Calculated properties

Q: What does MACE-MPA-0 (machine-learned potential) give for Cu2InGaTe4 (I-4) (+2.25% biaxial strain in the (110) plane)?
A: The lowest ω_opt(Γ) (< 0 if imaginary) is 55.52 cm⁻¹.